compound  symmetry  case  functional  remark  wavenumber of the lowest-lying optical phonon at the Brillouin zone centre (negative if imaginary) [cm-1]
Ti2Ru4PtAl3  R3m  -  PET-OMat-S (machine-learned potential)  -  109.5
rock-salt RbF  Fm-3m  -2% biaxial strain in the (110) plane  PET-MAD-S 1.6 (machine-learned potential)  -  156.4
B8 aluminum phosphide  -  -  r²SCAN  -  180.5
ordered Sr$_{0.5}$Ca$_{0.5}$TiO$_{3}$  I$\bar{4}$2m  sheared by +3% between the [100] and [001] axes  rigid-ion Morse (force field)  -  -26.03
RuCrCoSi  F$\bar{4}$3m  -  PBEsol  -  218.5
CdHgPCl  Pmm2  +1.2% (010) biaxial strain  PBE+D3(BJ)  -  51.27
RbYAg$_{8}$  C2/m  -  PBE  -  17.74
CrCdSTe  P3m1  -  SevenNet-l3i5 (machine-learned potential)  doubtful: it relaxed to a cell whose proportions differ from the given one's by over 8%  58.19